copper (Cu) [Fm-3m, No. 225], Mn_Cu-H_i pair, 108-site supercell, pair separation 4.01 Å, 1 common host neighbor, H coordinated by 6 Cu; DFT (r2SCAN); minimum H-Cu distance: 1.82 Å